Calculated properties

| Compound | Space group | Functional | Result |
|---|---|---|---|
| PdCuZn6 | R-3m | r²SCAN | electrons per atom (filled shells, Pd 4d) 9.6; band centre from the Fermi level (filled shells, Pd 4d) -3.61 eV; electrons per atom (filled shells, Cu 3d) 9.8; band centre from the Fermi level (filled shells, Cu 3d) -3.54 eV; electrons per atom (filled shells, Zn 3d) 10; band centre from the Fermi level (filled shells, Zn 3d) -8.00 eV |
| N2 S2 Te1 | C2/m | r2SCAN+rVV10 | electrons per atom (filled shells, N 2p) 3.0; band centre from the valence band top (filled shells, N 2p) -5.90 eV; electrons per atom (filled shells, Te 5s) 2.0; band centre from the valence band top (filled shells, Te 5s) -11.08 eV; electrons per atom (filled shells, Te 5p) 2.6; band centre from the valence band top (filled shells, Te 5p) -4.55 eV |
| Ba1 Ca2 Cu1 | P4/mmm | r²SCAN | electrons per atom (filled shells, Ba 5p) 6.0; band centre from the Fermi level (filled shells, Ba 5p) -14.52 eV; electrons per atom (filled shells, Cu 3d) 9.9; band centre from the Fermi level (filled shells, Cu 3d) -2.75 eV |
| La1 Pt9 Y2 | R-3m | r²SCAN | electrons per atom (filled shells, Pt 5d) 8.9; band centre from the Fermi level (filled shells, Pt 5d) -3.47 eV |
| La3IrSi2 | Pnma | r²SCAN | electrons per atom (filled shells, Si 3p) 2.9; band centre from the Fermi level (filled shells, Si 3p) -2.01 eV |
| Mg4AuGa | R-3m | r²SCAN | electrons per atom (filled shells, Au 5d) 9.8; band centre from the Fermi level (filled shells, Au 5d) -5.09 eV; electrons per atom (filled shells, Ga 4s) 1.7; band centre from the Fermi level (filled shells, Ga 4s) -6.29 eV; electrons per atom (filled shells, Ga 4p) 3.9; band centre from the Fermi level (filled shells, Ga 4p) -1.84 eV |
| Co15 Cu2 La2 | R-3m | r²SCAN | electrons per atom (filled shells, Cu 3d) 9.7; band centre from the Fermi level (filled shells, Cu 3d) -3.33 eV |
| La2PtCuSn4 | Amm2 | r²SCAN | electrons per atom (filled shells, Cu 3d) 9.7; band centre from the Fermi level (filled shells, Cu 3d) -3.59 eV; electrons per atom (filled shells, Sn 5s) 1.4; band centre from the Fermi level (filled shells, Sn 5s) -7.90 eV; electrons per atom (filled shells, Sn 5p) 2.8; band centre from the Fermi level (filled shells, Sn 5p) -3.14 eV |
| B2 AuZn | Pm-3m | r²SCAN | electrons per atom (filled shells, Au 5d) 9.8; band centre from the Fermi level (filled shells, Au 5d) -5.15 eV; electrons per atom (filled shells, Zn 3d) 10; band centre from the Fermi level (filled shells, Zn 3d) -7.93 eV |
| Ni1 Pt1 Sr2 Zn6 | Fm-3m | r²SCAN | electrons per atom (filled shells, Ni 3d) 9.1; band centre from the Fermi level (filled shells, Ni 3d) -2.32 eV; electrons per atom (filled shells, Pt 5d) 9.4; band centre from the Fermi level (filled shells, Pt 5d) -3.76 eV; electrons per atom (filled shells, Zn 3d) 10; band centre from the Fermi level (filled shells, Zn 3d) -7.35 eV |
| PbCdF4 | P4/mmm | r²SCAN | electrons per atom (filled shells, F 2p) 5.7; band centre from the valence band top (filled shells, F 2p) -2.87 eV |
| Mo1 Nb1 Pd4 | Pmmm | r²SCAN | electrons per atom (filled shells, Nb 4d) 4.1; band centre from the Fermi level (filled shells, Nb 4d) -2.62 eV; electrons per atom (filled shells, Mo 4d) 5.1; band centre from the Fermi level (filled shells, Mo 4d) -2.63 eV; electrons per atom (filled shells, Pd 4d) 9.2; band centre from the Fermi level (filled shells, Pd 4d) -3.53 eV |
| Mg5 Mo4 O30 Sr10 W1 | P-1 | r²SCAN | electrons per atom (filled shells, W 5d) 3.1; band centre from the valence band top (filled shells, W 5d) -4.19 eV; electrons per atom (filled shells, Mo 4d) 3.3; band centre from the valence band top (filled shells, Mo 4d) -4.20 eV; electrons per atom (filled shells, O 2p) 5.1; band centre from the valence band top (filled shells, O 2p) -2.03 eV |
| C3 La1 Y1 | I2_13 | r²SCAN | electrons per atom (filled shells, C 2p) 3.0; band centre from the Fermi level (filled shells, C 2p) -4.71 eV |
| Ag1 Ca1 Cu1 Ge2 | I-4m2 | r²SCAN | electrons per atom (filled shells, Ge 4p) 3.5; band centre from the Fermi level (filled shells, Ge 4p) -2.93 eV |
| Eu1 Sb2 Zn2 | P-3m1 | r2SCAN+rVV10 | electrons per atom (filled shells, Eu 5d) 1.7; electrons per atom (filled shells, Eu 4f) 6.9; band centre from the Fermi level (filled shells, Eu 4f) -0.38 eV; electrons per atom (filled shells, Zn 3d) 10; band centre from the Fermi level (filled shells, Zn 3d) -7.99 eV; electrons per atom (filled shells, Sb 5s) 1.6 |
| Ga2 Zn17 | R-3m | r²SCAN | electrons per atom (filled shells, Zn 3d) 10; band centre from the Fermi level (filled shells, Zn 3d) -7.90 eV; electrons per atom (filled shells, Ga 4s) 1.9; band centre from the Fermi level (filled shells, Ga 4s) -5.30 eV; electrons per atom (filled shells, Ga 4p) 2.7; band centre from the Fermi level (filled shells, Ga 4p) -3.45 eV |
| Ca1 O6 Ru1 Sc1 | P-31c | r²SCAN | electrons per atom (filled shells, Sc 3d) 1.2; band centre from the Fermi level (filled shells, Sc 3d) -3.15 eV; electrons per atom (filled shells, Ru 4d) 5.2; band centre from the Fermi level (filled shells, Ru 4d) -5.61 eV; electrons per atom (filled shells, O 2p) 4.8; band centre from the Fermi level (filled shells, O 2p) -2.70 eV |
| L21 Rh2HfIn | - | r²SCAN | electrons per atom (filled shells, Rh 4d) 8.4; band centre from the Fermi level (filled shells, Rh 4d) -3.07 eV; electrons per atom (filled shells, Hf 5d) 2.8; band centre from the Fermi level (filled shells, Hf 5d) -3.34 eV; electrons per atom (filled shells, In 5s) 1.1; band centre from the Fermi level (filled shells, In 5s) -7.04 eV |
| Br6 Mg1 Sr2 | P2_1/c | r2SCAN+rVV10 | electrons per atom (filled shells, Br 4p) 5.8; band centre from the valence band top (filled shells, Br 4p) -1.38 eV |
| F2 Fe2 O1 Ra2 Se2 | I4/mmm | r²SCAN | electrons per atom (filled shells, Fe 3d) 6.3; band centre from the valence band top (filled shells, Fe 3d) -3.03 eV; electrons per atom (filled shells, O 2p) 5.2; band centre from the valence band top (filled shells, O 2p) -4.47 eV; electrons per atom (filled shells, Se 4p) 5.2; band centre from the valence band top (filled shells, Se 4p) -2.85 eV |
| Ga4 Rh1 Zr1 | Cmcm | r²SCAN | electrons per atom (filled shells, Zr 4d) 3.0; band centre from the Fermi level (filled shells, Zr 4d) -2.42 eV; electrons per atom (filled shells, Rh 4d) 8.4; band centre from the Fermi level (filled shells, Rh 4d) -3.17 eV; electrons per atom (filled shells, Ga 4s) 1.0; band centre from the Fermi level (filled shells, Ga 4s) -6.93 eV |
| C10H6Cl2O2 | P2_12_12_1 | r2SCAN+rVV10 | electrons per atom (filled shells, Cl 3p) 5.0; band centre from the valence band top (filled shells, Cl 3p) -3.88 eV |
| Cu1 Ni4 Sn2 Y1 | R-3m | r²SCAN | electrons per atom (filled shells, Sn 5s) 1.4; band centre from the Fermi level (filled shells, Sn 5s) -8.48 eV; electrons per atom (filled shells, Sn 5p) 3.1; band centre from the Fermi level (filled shells, Sn 5p) -3.82 eV |